First-principles data

A hafnium-on-aluminum substitution complexed with a carbon-on-oxygen substitution (Hf_Al–C_O) in corundum (Al2O3) (defect charge -1, C1 point symmetry) was studied in HSE06 at r2SCAN's lattice, where its average distance between the defect C atom and 2 neighboring Al atoms equals 1.861 Å.